PBEsol with a finer k-mesh on r2SCAN+rVV10 geometries gives a polar Pca2_1 HfO₂(001) slab between the (110) faces of two molybdenum electrodes shorted together (8 cation planes thick, bcc Mo strained to fit the film, abrupt single-domain model, polarization counted from cubic fluorite, with 1 O added for each outermost cation at its top interface, polarized toward the top interface) (remark: not checked against measurements; an energy is sensitive to the k-mesh; includes any change in the interface's reconstruction) an oxidation energy of the stoichiometric interface (relative to O₂ at 0 K, uncorrected) of -4.06 eV per O added.
DFT (r2SCAN) predicts that substitutional phosphorus on the silicon site (PSi) in disilicon dinitride oxide (#36) (total spin moment of 1 μB in the 0 charge state and 0 μB in the -1 charge state) (remark: one charge is never the lowest (negative U); it has rearranged away from the named sites; this method missed its lab check) has a (0/-1) defect level above the top of the valence band of 3.30 eV and a (0/-1) defect level below the bottom of the conduction band of 2.33 eV.
DFT (r2SCAN) predicts that substitutional indium on the hafnium site (InHf) in hafnium oxide (#29) (total spin moment of 2 μB in the +1 charge state and 1 μB in the 0 charge state) (remark: the same atoms are lower as another defect; one charge would lose its carrier to a band; the host itself traps this carrier about as well; this method missed its lab check) has a (+1/0) defect level above the top of the valence band of -0.11 eV and a (+1/0) defect level below the bottom of the conduction band of 5.05 eV.
RPBE on r2SCAN geometries gives Ni impurity in molybdenum monocarbide (#187) (rich limits from the elemental reference phases or the onset of spontaneous vacancy formation, neglecting secondary compound phases) (remark: the same calculation in r2SCAN missed its lab check) an equilibrium E_a for Mo-vacancy-assisted diffusion from the ground-state site, Mo-rich of 7.88 eV, a Q (V_C mechanism, equilibrium, Mo-rich, from the most stable site) of 4.30 eV, a Q (V_Mo mechanism, equilibrium, C-rich, from the most stable site) of 7.51 eV and an equilibrium E_a for C-vacancy-assisted diffusion from the ground-state site, C-rich of 5.41 eV.
HSE06 on r2SCAN+rVV10 geometries gives N-for-O substitution at the (213̄0) 180° domain wall of wurtzite-structure ZnO (array of kinks spaced 2.5 cells apart on an IDB*, wall moves as the kinks move, defect of charge -1, wall area 89 Å²/defect) (remark: not checked against measurements; uncorrected for its images' field, which can attract the wall) a migration barrier for the domain-wall step through the defect, easier direction of 0.409 eV, a harder-direction activation barrier for a domain-wall step across the defect of 0.410 eV, an overall energy barrier for the domain wall to pass the defect, easier direction of 0.621 eV and a highest overall energy barrier for domain-wall motion past the defect in the harder direction of 0.643 eV.
transition-state theory on rev-vdW-DF2//r2SCAN+rVV10 gives the reaction Cl* + AlMe2* → AlMe2Cl (ligand's removal by a reducing agent's fragment; following AlMe2Cl → AlMe2* + Cl*; the grafted Al is bonded to three Rh of the surface) on bare Rh(111) facet (A = 0.99 nm² per surface cell) (remark: not checked against measurements; its electronic state is in doubt; r2SCAN+rVV10's magnetism here may be an artefact; the products lie above the transition state) a log10 of the rate constant in s⁻¹ at 100 °C of 8.9, a log10 of the rate constant in s⁻¹ at 200 °C of 9.6, a log10 of the rate constant in s⁻¹ at 300 °C of 10.1 and a log10 of the rate constant in s⁻¹ at 400 °C of 10.5.
r2SCAN+rVV10 gives the reaction Hf-O + H2 → Hf-H + H-O of one molecule with one Hf-O bond in La₂Hf₂O₇ (amorphous) (at one 2.15 Å bond picked for a low transition state and for a low product, with the attacked Hf bonded to 6 O, and the leaving O to 2 Hf and 2 La at angles of 90°, 123° and 126° to the bond, at the transition state) (remark: a learned potential made the glass; other bonds change too) a magnitude of the imaginary frequency with all other glass atoms fixed of 383 cm-1, a distance of the departing oxygen atom from the attacked hafnium atom of 3.77 Å, a distance of the molecule's attacking hydrogen atom from the attacked hafnium atom of 2.41 Å, a distance between the attacking H of the molecule and the transferred H of 0.87 Å and a d(O_leaving–H_transferred) of 1.47 Å.
PBEsol ΔSCF on r2SCAN+rVV10 geometries gives a Hf atom (bonded to 4 N, and to O of the surface) of intact adsorbed Hf(NEt2)4 on a-SiO₂ with F coverage of 4.1 nm⁻² (0.69 nm⁻² coverage) (remark: its lab check passed, but had no case like this; one small patch, and a learned potential made the glass; the surface is metastable, as it has a lower form; its calibration, in a metal, may not carry over; less sure for a transition metal in a compound) a Hf 4f7/2 BE (vs. E_vac of the adsorbate-free surface, one-point calibration to experiment) of 20.83 eV.
r2SCAN+rVV10 gives Zn at the Ru(0001)/bilayer graphene coincidence interface (substituting for Ru 3.3 Å from the interface plane, one solute atom per 0.82 nm², matched at 13:16 surface cells, rotated by 13.9°, graphene strained by -1% and -1%) (remark: not checked against measurements; an idealized interface, with no sites tried inside the graphene) a dopant or impurity segregation energy, bulk Ru substitutional site as zero (negative if trapped) of 0.08 eV.
DFT (PBEsol) predicts that an ordered alloy with Ti on 1 of 16 Ge sites in Ge (Fd-3m) (neutral Ge15Ti cell of symmetry F-43m, in shear on (111) along [11-2], other stresses relaxed) has a true stress in shear at 12.2% strain of 2.64 GPa.
HSE06-D3(BJ) on r2SCAN+rVV10 geometries predicts that a two-layer HfSSe-on-GaSe stack in AbbA BcA order, S-Hf-Se from the bottom within HfSSe (stacking listed bottom to top, anions in uppercase, layers strained to a common in-plane lattice constant) (remark: not checked against measurements) has an electrostatic potential of the top vacuum region relative to the bottom one of -49.2 mV.
DFT (LDA) predicts that polar orthorhombic Hf₀.₂₅Zr₀.₇₅O₂ (space group 29) with cation-site Ca at 3.12% and compensating O vacancies on 1.56% of the O sublattice (stress-free cell, one SQS of composition Zr₂₄Hf₇CaO₆₃, uniform +P to -P reversal, polar ↔ spacer layers) (remark: not checked against measurements) has a polarization switching barrier of 43.4 meV per formula unit, an energy difference between the reversed and initial states at fixed dopant positions of 19.2 meV per formula unit and a ferroelectric polarization P_s along c, half of the total reversal 2P_s of 51.7 μC/cm².
r2SCAN+rVV10 predicts that one Ar atom in Sc₂O₃ (amorphous) (at one cell's bottleneck, in a ring of 4 Sc and 4 O atoms, centred 1.98 Å from the nearest atom of the undisturbed glass, closest contact Ar to O 2.38 Å) (remark: a learned potential made the glass; bonds of the glass change; a lower path may be missing) has a distance covered in the barrier-crossing hop of 4.2 Å, a Δr_max of the glass atoms (initial to final state of the jump) of 2.2 Å, an activation energy for that single hop out of the shallower well (coarser computational settings) of 1.93 eV and a barrier height of that single hop above the lower of its two minima, at coarser numerical settings of 3.24 eV.
DFT (PBEsol) gives an ordered alloy with molybdenum at a site fraction x = 1/16 on the ruthenium sublattice of ruthenium (#194) (electrically neutral P6̄m2 cell of Ru₁₅Mo, tensile test along [0001], fully relaxed apart from the imposed strain) a true stress at 1% tensile strain of 5.90 GPa, a true stress at 2.5% tensile strain of 14.2 GPa, a true stress at 5% tensile strain of 26.3 GPa, a true stress at 7.5% tensile strain of 36.6 GPa, a true stress at 10% tensile strain of 44.5 GPa and a true stress at 10.6% tensile strain of 45.3 GPa.
rev-vdW-DF2 gives Al(CH3CH(CH2)CH3)2(hfac) adsorbed on Al/Cu-terminated θ-CuAl2(101) (hfac: hexafluoroacetylacetonate) (remark: the surface itself rearranges) a longest C-F bond length in the adsorbate of 1.37 Å.
hybrid DFT (HSE06) gives a tellurium–tellurium defect pair (TeSi–TeSi) in diamond cubic silicon (charge +1, spin 1/2, about C3v symmetry, nucleus: Si with 4 Si at 2.35 to 2.36 Å, 4.49 Å from the atom with the most spin, mean of 3 alike) (remark: probably depends on the cell's size) a Voronoi atomic spin population ρ of 0.004 electrons and an integrated s spin density inside the atomic PAW sphere of 0.002 electrons.